Simulation summary

Task: estimate the HSE12s result for MnPd4Ni in P-1.
Answer: density of states within about 0.4 eV of the Fermi level 0.332 states/eV per atom, spin polarisation near the Fermi level -11.56 % and largest spin moment on one atom 4.533 μB

Q: What does rSCAN give for rutile O2Sn?
A: The energy relative to the Pbca structure is -62.81 meV/atom.

Q: What does r²SCAN+rVV10 give for CuF6Rh in Cm?
A: The density is 4.959 g/cm³, the mean distance to the nearest neighbour is 1.930 Å, the lattice constant a is 9.756 Å, the lattice constant b is 8.150 Å, the lattice constant c is 7.719 Å and the β of the conventional cell is 113.4 °.

Task: estimate the rev-vdW-DF2 result for Mo2NbSe4Te2 in P3m1.
Answer: volume 23.1 Å³/atom

Task: estimate the PBEsol result for ErCoC in P42/mmc (-0.8% uniaxial strain along [100]) (remark: doubtful).
Answer: density of states within about 0.2 eV of the Fermi level 1.906 states/eV per atom and energy relative to the unstrained cell 1.004 meV/atom

Task: estimate the PBEsol result for F7Na3Ru in Cm.
Answer: mean distance from the Na site to its first shell of neighbours 2.522 Å

Task: estimate the r²SCAN+D3(BJ) result for C6H17BiN2O5 in P-1 (remark: doubtful).
Answer: hole mass (harmonic mean over directions) 7.257 m_e

Task: estimate the r²SCAN result for Mo3AsP2 in R32 (R32 order with 42% unlike pairs).
Answer: density of states within about 0.4 eV of the Fermi level 0.407 states/eV per atom and energy relative to the R32 order with 67% unlike pairs -11.27 meV/atom

Q: What does HSE06 give for In2O3 in Cmc21 (+3% biaxial strain in the (001) plane)?
A: The lattice constant a is 11.51 Å, the lattice constant b is 6.432 Å, the lattice constant c is 5.472 Å, the density is 4.553 g/cm³, the mean distance to the nearest neighbour is 2.012 Å and the shortest distance from O to its first shell of neighbours is 1.979 Å.
When unstrained In2O3 (D5_3, Ia-3) is measured, the density is 7.179 g/cm³.

Q: What does optB88-vdW give for CGeO4 in I-4?
A: The extinction coefficient at 193 nm is 0.747.

Task: estimate the GAM result for Hg4Se2Te3Zn in R3m.
Answer: volume 35.2 Å³/atom

Q: What does HSE06 give for RuTi3 in Fm-3m (at p = 10 GPa)?
A: The largest spin moment on one atom is 1.370 μB.

Task: estimate the r²SCAN result for Pb2MgS3 in Amm2.
Answer: density 5.940 g/cm³, mean distance to the nearest neighbour 2.617 Å, lattice constant a 12.32 Å, lattice constant b 3.944 Å, lattice constant c 12.30 Å and mean distance from the Mg site to its first shell of neighbours 2.429 Å

Task: estimate the HSE06 result for AlCu2GaSSe3 in P1.
Answer: volume 21.2 Å³/atom

Q: What does PBEsol give for FeCo2Ga3 in P4/mmm (+3% biaxial strain in the (001) plane)?
A: The volume is 11.8 Å³/atom.

Q: What does HSE06 give for CaNa2I4 in C2/m (remark: doubtful: it includes the strain energy of another functional's geometry)?
A: The energy of formation is -1.57 eV/atom.